Mg4CuGa [#97] / LDA / DOS near E_F (about ±0.2 eV) 0.365 states/eV per atom
Zr2ScRh3 [#71] / PBEsol / DOS near E_F (about ±0.2 eV) 0.604 states/eV per atom
HfPdAg [#107], +0.5% uniaxial deformation along [110] / vdW-DF2 / DOS near E_F (about ±0.2 eV) 0.461 states/eV per atom / ⟨v_F⟩ 4.773 10⁵ m/s / strain energy per atom 0.275 meV atom⁻¹ / uniaxial stress σ (positive in tension) 0.875 GPa
VTe3 [#11] / rev-vdW-DF2 / DOS near E_F (about ±0.2 eV) 0.563 states/eV per atom / spin polarization around the Fermi energy 27.67 % / largest on-site spin moment 0.593 Bohr magnetons
NaZnSb [#129], (001) plane strained biaxially by +3%, remaining dimensions unchanged / LDA / DOS near E_F (about ±0.2 eV) 0.178 states/eV per atom / strain energy per atom 11.56 meV atom⁻¹ / average in-plane stress (σ_xx + σ_yy)/2 (tensile > 0) 2.430 GPa
W6PtRh [P4/mmm], at 4.5 GPa / r²SCAN / DOS near E_F (about ±0.2 eV) 0.828 states/eV per atom
Pt3Ni3Cd2 [Pmmm] / LDA / DOS near E_F (about ±0.2 eV) 1.061 states/eV per atom / spin polarization around the Fermi energy -29.63 % / largest on-site spin moment 0.487 Bohr magnetons
Sc4Sb2SiP [#164] / BEEF-vdW / DOS near E_F (about ±0.2 eV) 0.365 states/eV per atom
RuCo5Cu2 [#71], +4.5% [001]/[100] shear strain / PBEsol / DOS near E_F (about ±0.2 eV) 1.246 states/eV per atom / spin polarization around the Fermi energy -43.62 % / largest on-site spin moment 1.595 Bohr magnetons / strain energy per atom 10.80 meV atom⁻¹ / shearing stress 6.889 GPa
NiSi [#59] / N12-SX / DOS near E_F (about ±0.2 eV) 0.182 states/eV per atom / ⟨v_F⟩ 8.046 10⁵ m/s
TaBAsO [#129] / vdW-DF-cx / DOS near E_F (about ±0.2 eV) 0.483 states/eV per atom
GeSc2HfO6 [#187] / vdW-DF-cx / DOS near E_F (about ±0.2 eV) 0.173 states/eV per atom